DFT results

Formula & Case & Method & Si-As Wiberg bond order (bond to the leaving group) & Intrinsic atomic orbital charge on the central Si [e] & Intrinsic atomic orbital charge on the leaving As [e] & Si-O Wiberg bond order (forming bond) \\
\hline
first transition state in the aqueous cleavage of the Si-As bond of SiH2(OH)-AsH2 (a cluster model of arsenic-doped silicon) by water & 3 further explicit waters, in pure water, direct path with no adduct; at this point: Si-O forms, Si-As breaks and H transfer & ωB97M-V/SMD//B3LYP-D4 & 0.22 & 1.31 & -0.67 & 0.66 \\